compound; space group; method; B0 [GPa]
W₄TaHf; Cmmm, orthorhombic; PBEsol; 250
ZnBe₄Se₅; R3m, rhombohedral; PET-OMat-S (machine-learned potential); 68
MoTi₂Te₆; C2/m, monoclinic; rVV10; 33
Ga₃Al₅As₄Bi₄; R3m, rhombohedral; PBEsol; 53
Al₂CuAg; I4̄m2, tetragonal; HSE06; 98
As3PO4F4; P1; HSE06+D3(BJ); 13
WVTi; P3m1, trigonal; MACE-MPA-0 (machine-learned potential); 176
Zn3InAl; P63mc; PET-OMat-S (machine-learned potential); 55
SnHgCu₂SeTe₃; Cm, monoclinic; PBEsol; 54
Al₂GaPtCa; I4mm, tetragonal; PET-OMat-S (machine-learned potential); 80
lithium tetraselenophosphate; P4̄3m, cubic; PBEsol; 9
Ag₃Cs₃As₂; R3̄m, rhombohedral; PET-OMAD-S (machine-learned potential); 20
Zn₄CdTe₅; R3m, rhombohedral; PET-OMAD-S (machine-learned potential); 46
CuZr₂Mg; P4mm, tetragonal; PET-MAD-S 1.6 (machine-learned potential); 66
Zn₄MgO₅; I4̄, tetragonal; PBEsol; 139
BiRhF6; R-3; r2SCAN; 26